When dissociative electron attachment to gas-phase Mo(CO)2(PF3) producing Mo(CO)(PF3)⁻ and CO is calculated with r2SCAN-D4//ωB97X-D3(BJ) (remark: not checked against measurements), the thermodynamic threshold (T = 0 K) is 1.30 eV.
When the reaction RuO4 → RuO4* (between the inhibitors) at a full inhibitor layer of butylphosphonic acid (bound by BuPO3H2 → PC4H10O3* + ½ H2; 5.7 per nm²), less one molecule per cell, on bare Ru(0001) surface (10 Pa gas pressure, 1.57 nm² cell) is calculated with transition-state theory on optB88-vdW//r2SCAN+rVV10 (remark: not checked against measurements; from a constrained structure, not a true saddle; its electronic state is in doubt; other bonds change too; the adsorbed precursor is ionized, so this holds only at about one per cell; the reference layer relaxed to a lower form; the top may be a constrained point on the way into the layer; with estimated vibrations), the log10(r_net / s⁻¹) per site at 150 °C, competing reactions neglected is 4.3, the log10(r_net / s⁻¹) per site at 250 °C, competing reactions neglected is 4.3 and the log10(r_net / s⁻¹) per site at 350 °C, competing reactions neglected is 4.2.
We ran B2GP-PLYP-D3(BJ)//ωB97X-D3(BJ) on the gas-phase dissociative ionization e⁻ + RuH2F → RuHF + H⁺ + 2 e⁻ (remark: not checked against measurements; a species has a lower, rearranged form; a ground state's spin is unsure) and found that its thermodynamic threshold (T = 0 K) is 15.84 eV.
When a Zn atom (bonded to 4 O at 1.88 to 2.01 Å) in amorphous phase of In-Ga-Zn-O with 2:2:1 cation stoichiometry (quenched structure 6, no defects) is calculated with r2SCAN with semicore states (remark: such values missed their lab check; a learned potential made the glass), the electric quadrupole interaction constant C_Q(⁶⁷Zn) is 14.2 MHz.
We ran DD-r2SCAN on an arsenic monovacancy in CuAu-I ordered In0.5Ga0.5As (space group P-4m2) (atomically ordered alloy, global-minimum geometry for each charge state q) (remark: not checked against measurements) and found that its Ω_rel for q = +1 with EF at the valence-band maximum is -8.6 Å³, its defect relaxation volume in charge state +1 at EF = E_CBM is 7.3 Å³, its formation energy shift per percent of tensile biaxial (001) strain, q = +1, at EF = EV is 31 meV/%, its min ∂E_form/∂ε for uniaxial stress along tetragonal [100], tension positive, minimum taken over orientations, charge state q = +1, εF = VBM is -57 meV/% and its max. dE_f/dε over orientations (uniaxial stress ∥ [100], tetragonal cell, tensile ε > 0, q = +1, EF = E_VBM) is 88 meV/%.
We ran rev-vdW-DF2 on the surface reaction OH(ads) → H(ads) + O(ads) on Rh(111) (remark: not checked against measurements) and found that its ΔrE for separately adsorbed species is -0.29 eV.
When an Cu atom inserted into amorphous GeSe2 (charge state q = +1, arithmetic mean over cells) is calculated with r2SCAN (remark: not checked against measurements; a learned potential made the glass; the guest binds to a flaw of the glass in some cells), the barrier for 10 Å migration out of its deepest site is 0.88 eV.
We ran rev-vdW-DF2 on AlFI2 on the mixed aluminum/cobalt-terminated CoAl (110) surface (remark: an adsorbate has partly split; some starts fell apart, so it may be short-lived) and found that its ΔZPE of adsorption is 0.01 eV, its net charge of the adsorbed species by Bader analysis is 0.09 e, its adsorption-induced work function shift Δφ for a surface area of 0.91 nm² per adsorbate is -0.04 eV and its wavenumber of the stiffest harmonic adsorbate mode is 811 cm-1.
We ran r2SCAN+rVV10 on the reaction Ga(DME)* + 3 F* → Ga vacancy + GaF3(DME)(g) (DME = 1,2-dimethoxyethane) at a top Ga atom (originally bonded to 3 F and 2 O) on fluorinated β-Ga2O3 (010) surface with an F coverage of 11.6 nm⁻² (cell area 1.37 nm²) (remark: not checked against measurements; the surface is metastable, as it has a lower form) and found that its energy to desorb the etch product is 5.57 eV.
We ran PBEsol at r2SCAN's lattice on interstitial oxygen in alpha-quartz SiO2 (space group P3221) (charge +1, C1 symmetry, atom: the defect's O, with 1 O and 1 Si as neighbours) and found that its ωE (stiffest axis, all other atoms clamped) is 841 cm-1.
When the ligand transfer F* + HCl → Cl* + HF, which hands Cl to a top Li atom (originally bonded to 5 F) on (100)-oriented LiF surface (cell area 1.18 nm²) is calculated with r2SCAN+rVV10 (remark: this method missed its lab check on barriers; a lower path may exist), the activation energy from the adsorbed state is 0.83 eV, the TS energy relative to separated reactants is 0.50 eV and the reverse reaction barrier with the products still adsorbed is 0.63 eV.
When SiCl2I* → SiClI* + Cl* on Co/Si-terminated CoSi(100) is calculated with r2SCAN+rVV10//rev-vdW-DF2 (remark: the same calculation in rev-vdW-DF2 missed its lab check; the slab's lower magnetic state isn't used), the reaction barrier measured from the adsorbed reactant is 0.21 eV.
When the isolated neutral W–Ir diatomic system (lowest-lying state found, rV(r)/(Z_1Z_2) in atomic units) is calculated with scalar-relativistic r2SCAN (remark: not checked against measurements; lacks spin-orbit coupling, which matters here), the screening function Φ(R = 1.8 Å) is -3.5e-05 and the screening function Φ(R = 2 Å) is -0.000106.
When an Co atom inserted into amorphous Si2N2O (charge state q = 0, arithmetic mean over cells) is calculated with HSE06 on r2SCAN geometries (remark: not checked against measurements; a learned potential made the glass; charge or spin leaves the guest in some cells; an electronic state is unsure; the guest binds to a flaw of the glass in some cells), the barrier for 10 Å migration out of its deepest site is 2.35 eV.
When the gas-phase reaction Cd(OH) → Cd + OH is calculated with r2SCAN-D4//PBE0-D3(BJ) (remark: not checked against measurements), the enthalpy of bond dissociation at 298 K is 152.5 kJ mol⁻¹.
When wurtzite AlN with Mg on 12.5% of the cation sites and W on 4.17% of the cation sites (stress-free, one quasi-random Al40Mg6W2N48 cell) is calculated with r2SCAN, the c-axis longitudinal acoustic velocity with piezoelectric stiffening is 9.50 km/s.
When an ordered monolayer of the silanetriol C11H26O4Si (O-H* + R-Si(OH)3 → O-Si(OH)2R* + H2O, R = 11-hydroxyundecyl) on β-Si3N4(0001) substrate with 6.0 OH sites/nm² and 6.0 NH sites/nm² is calculated with r2SCAN+rVV10 on rev-vdW-DF2 geometries (remark: this kind of calculation missed its lab check; the silanes aren't cross-linked), the grafting density that minimizes the energy per molecule (candidates 2 and 4) is 2.00 molecules/nm².
We ran r2SCAN-D4//ωB97X-D3(BJ) on gaseous GeHMe2Cl (name: chlorodimethylgermane) (remark: not checked against measurements; the ion is at best metastable) and found that its vertical photodetachment energy of the anion is 2.09 eV.
When an interstitial hydrogen atom in monoclinic HfO2 (charge -1, C1 symmetry, local vibrational mode: the 3rd highest of 3) is calculated with r2SCAN, the mode kinetic energy fraction on the defect H is 0.80, the fraction of the mode's kinetic energy on one O atom 2.17 Å from the defect H atom is 0.09 and the fraction of the mode's kinetic energy on one O atom 2.24 Å from the defect H atom is 0.06.
When orthorhombic IrF6 is calculated with RPBE//rev-vdW-DF2 (remark: not checked against measurements; open d shells are described poorly without a U), the ΔfH at T = 298 K, harmonic, referenced to Ir(s) + F2(g) at p(F2) = 1 bar is -1.408 eV atom⁻¹.
We ran rev-vdW-DF2 on CH2CCH on the mixed nickel/silicon-terminated NiSi (111) surface (remark: this method missed its lab check) and found that its formation energy ΔEf with respect to gaseous CH4 and H2 is 2.73 eV.
We ran r2SCAN+rVV10 on free-standing pristine h-BN monolayer with one Ir adatom (initial adsorption site, periodic layer of 72 atoms per supercell) and found that its highest occupied level relative to vacuum on the atom side is -5.01 eV and its energy of the lowest unoccupied state referenced to the atom-side vacuum level is -3.19 eV.
When wurtzite Al0.75Sc0.25N with 6.25% Zn on the cation sublattice compensated by V_N on 2.08% of N sites (fully relaxed, single Al33Sc12Zn3N47 SQS) is calculated with PBEsol (remark: the same calculation in r2SCAN+rVV10 missed its lab check), the thickness-mode electromechanical coupling coefficient kt² is 15.9 %.
When C6H6(ad) → cyclo-CCHCHCHCHCH(ad) + H(ad) on copper (111) is calculated with harmonic transition-state theory on RPBE//rev-vdW-DF2 (remark: the reactant is unbound in this method, so this means little), the log10 of the rate constant of the forward reaction in s⁻¹ at 200 °C is -0.6, the log10 of the rate constant of the forward reaction in s⁻¹ at 300 °C is 1.7 and the log10 of the rate constant of the forward reaction in s⁻¹ at 400 °C is 3.3.